First-principles data

r²SCAN run on PbSbAsO6 (space group P312) finished: elastic tensor component C13 = 65.61 GPa, elastic tensor component C33 = 130.6 GPa, elastic tensor component C44 = 43.42 GPa, Poisson's ratio from the Hill-averaged bulk and shear moduli = 0.304, longitudinal sound velocity v_l (polycrystalline) = 5.326 km/s, transverse elastic wave velocity in the polycrystal = 2.825 km/s
GGA-PBEsol run on Ni3Cd (space group I4/mmm, No. 139), at the lattice parameters of Ni3Ga finished: magnetic moment per atom = 0.19 μ_B/atom
HSE run on CaHfPb2O6 (space group F-43m, No. 216) finished: mass density = 8.526 g/cm^3, unit cell dimension a = 8.281 Å
GGA-PBEsol run on Cs3NaSe4 (space group Immm, No. 71) finished: CBM effective mass = 0.35 mₑ